formula	space group	method	result
monoclinic CsLi2TlCl6	Cm	r²SCAN + spin-orbit coupling	energy separation of the spin-split valence bands 0.00 meV; CB spin splitting 0.00 meV
orthorhombic YTaPt2Sn2	Pmn2_1	r²SCAN + spin-orbit coupling	energy separation of the spin-split valence bands 0.00 meV; valence-band linear Rashba/Dresselhaus spin-splitting coefficient 0.11 eV Å; CB spin splitting 21 meV; spin-splitting parameter α of the conduction band 0.35 eV Å